Computed values

YSc2GaN4 [C2/m] by r2SCAN → hole mass (harmonic mean over directions) 0.329 m_e
InN3ScY [P3m1, No. 156], strained +3% in shear between [11-20] and [1-100] by r2SCAN → hole mass (harmonic mean over directions) 0.461 m_e, energy relative to the unstrained cell 4.611 meV/atom, shear stress 3.727 GPa
SnPbSTe [Pmn21] by rev-vdW-DF2 → hole mass (harmonic mean over directions) 0.127 m_e
CdSe2Te2Zn3 [Pm, No. 6], +2.4% biaxial strain parallel to (001), zero out-of-plane strain by r2SCAN (remark: doubtful) → hole mass (harmonic mean over directions) 0.495 m_e
NbO6ScSr2 [Pmm2, No. 25] by PBEsol (remark: doubtful) → hole mass (harmonic mean over directions) 1.551 m_e
SiSn [P3m1, No. 156], (0001)-plane biaxial strain: -0.5% by PBEsol (remark: doubtful: the gap is so narrow that the bands may be inverted) → hole mass (harmonic mean over directions) 0.110 m_e
HfLa2O6Pb [R-3, No. 148] by r2SCAN+rVV10 → hole mass (harmonic mean over directions) 0.897 m_e
Li2TeO3 [Cc] by LDA (remark: doubtful) → hole mass (harmonic mean over directions) 2.117 m_e
Al5In2P7 [I-4m2, No. 119] by PBE+D3 → hole mass (harmonic mean over directions) 0.327 m_e
LiOTeY [P3m1, No. 156] by LAK → hole mass (harmonic mean over directions) 0.401 m_e
alpha-quartz-type AlO4P, uniaxially strained by +3% along [11-20], zero transverse strain by LDA → hole mass (harmonic mean over directions) 3.930 m_e, energy relative to the unstrained cell 2.147 meV/atom, uniaxial stress, positive in tension 1.873 GPa
BiO2SSc [I4mm, No. 107] by revPBE → hole mass (harmonic mean over directions) 0.610 m_e
Mo3S8W [P-6m2, No. 187], (0001)-plane biaxial strain: -1% by PBE+D3(BJ) → hole mass (harmonic mean over directions) 0.771 m_e, energy relative to the unstrained cell 3.429 meV/atom, mean in-plane stress, positive in tension -2.998 GPa
N4Si2Ti [Pm, No. 6], at 10 GPa by GFN1-xTB (tight binding) (remark: doubtful: it relaxed to a cell whose proportions differ from the given one's by over 8%) → hole mass (harmonic mean over directions) 1.363 m_e
As2Cu3K3 [R-3m, No. 166], +3% biaxial strain parallel to (0001), zero out-of-plane strain by PBE → hole mass (harmonic mean over directions) 0.869 m_e, energy relative to the unstrained cell 6.057 meV/atom, mean in-plane stress, positive in tension 1.270 GPa
B-Ta2O5 [C2/c], at 2 GPa by r2SCAN+rVV10 → hole mass (harmonic mean over directions) 4.252 m_e